Calculated properties

At the r²SCAN level, Sr₅Si₃H [I4/mcm, #140] shows a mean Bader charge (Sr) of 1.32 e, a mean Bader charge (Si) of -1.93 e and a mean Bader charge (H) of -0.81 e.
At the r²SCAN level, NaSrInF₆ [P-31c, #163] shows a mean electron effective mass of 0.62 electron masses.